First-principles data

a-InGaZnO4 (low density, 5.53 g/cc), O atom (bonded to 1 In, 1 Ga and 1 Zn; 2.56 Å from the defect) at an O vacancy holding two H (charge +2; as one H on metal and a hydroxyl; the missing O was bonded to 1 In and 2 Ga; nearest metals Ga at 1.7 Å, In at 2.2 Å, Ga at 2.5 Å, Zn at 3.0 Å and Ga at 3.5 Å)
functional: LAK on r2SCAN geometries
remark: such values missed their lab check; a learned potential made the glass
quadrupole coupling C_Q of ¹⁷O: 3.96 MHz